- a-SiO$_2$ with an OH site density of 4.1 sites/nm², reaction O-H* + RuCp2 → O-Ru(C5H5)* + CpH (RuCp2 = bis(cyclopentadienyl)ruthenium) at a full inhibitor layer of acetic acid (bound by AcOH + OH* → C2H3O2* + H2O; 3.4 per nm²), less one molecule per cell,, 10 Pa gas pressure, 1.45 nm² cell: transition-state theory on ωB97M-V//r2SCAN+rVV10 (remark: not checked against measurements; one patch of a glass that a learned potential made; the slab has a lower form; with estimated vibrations) log10 of the site-normalised net rate (s⁻¹) at 150 °C, parallel reactions not considered -24.2, log10 of the site-normalised net rate (s⁻¹) at 250 °C, parallel reactions not considered -19.8, log10 of the site-normalised net rate (s⁻¹) at 350 °C, parallel reactions not considered -16.7